When B substituting for C (site 2 of 3) in C5 Ta4 Ti1 (space group R3̄m, #166) (substitution level 1/20) is calculated with HSE, the DOS near EF (about ±0.4 eV) is 0.252 states/eV per atom.
When Ag2 Au6 Ge1 (space group Cmmm, #65) is calculated with r²SCAN (remark: doubtful: the cell's symmetry or starting geometry may have kept it from a lower structure), the DOS near EF (about ±0.4 eV) is 0.324 states/eV per atom.